Calculated properties

| Compound | Theory | Remark | Result |
|---|---|---|---|
| Cl on an inner site of N in free-standing monolayer MoSi2N4 | hybrid DFT (HSE06) | - | most stable charge with Fermi level in mid gap 0.00 e; highest stable charge 1 e; lowest stable charge 0.00 e |
| an adatom of K on free-standing monolayer 2H-WSe2 | dielectric-dependent range-separated hybrid r²SCAN | - | most stable charge with Fermi level in mid gap 1 e; highest stable charge 1 e; lowest stable charge 0.00 e |
| Zr-substitutional Se in freestanding ML 1T-ZrSe2 | hybrid DFT (HSE06) | - | most stable charge with Fermi level in mid gap 0.00 e; only stable charge 0.00 e |
| Ni on Mo's site in free-standing monolayer 2H-MoS2 | hybrid DFT (HSE06) | - | most stable charge with Fermi level in mid gap 0.00 e; highest stable charge 1 e; lowest stable charge -1 e |
| an adatom of In on free-standing monolayer 1T-SnS2 | rev-vdW-DF2 | - | most stable charge with Fermi level in mid gap 1 e |
| S-substitutional F in freestanding ML 1T-ZrS2 | rev-vdW-DF2 | - | most stable charge with Fermi level in mid gap 1 e |
| an adatom of C on free-standing monolayer InSe | r²SCAN+rVV10 | - | most stable charge with Fermi level in mid gap 0.00 e |
| freestanding hexagonal BN monolayer with one B atom replaced by Sn and one H atom adsorbed next to it | rev-vdW-DF2 | - | most stable charge with Fermi level in mid gap 0.00 e |
| adatom of S on the S face on free-standing monolayer WSSe (Janus 2H) | r²SCAN+rVV10 | - | most stable charge with Fermi level in mid gap 0.00 e |
| Se-substitutional S in freestanding ML 1T-HfSe2 | hybrid DFT (HSE06) | - | most stable charge with Fermi level in mid gap 0.00 e; only stable charge 0.00 e |
| Y_W–V_S complex in free-standing monolayer 2H-WS2 | rev-vdW-DF2 | a further charge may be stable | most stable charge with Fermi level in mid gap -1 e |
| Sn_Ge in free-standing puckered monolayer GeS | r²SCAN+rVV10 | - | most stable charge with Fermi level in mid gap 0.00 e |
| substitutional Nb at the Zr site in a freestanding β-ZrNCl monolayer | rev-vdW-DF2 | - | most stable charge with Fermi level in mid gap 1 e |
| Nb_W in free-standing monolayer 2H-WTe2 | dielectric-dependent range-separated hybrid r²SCAN | a charge is only barely stable | most stable charge with Fermi level in mid gap -1 e; highest stable charge 1 e; lowest stable charge -1 e |
| K adatom on free-standing monolayer 2H-MoSe2 | hybrid DFT (HSE06) | a further charge may be stable | most stable charge with Fermi level in mid gap 1 e; highest stable charge 1 e; lowest stable charge 0.00 e |
| Ru adatom on free-standing monolayer 2H-MoTe2 | r²SCAN+rVV10 | - | most stable charge with Fermi level in mid gap 0.00 e |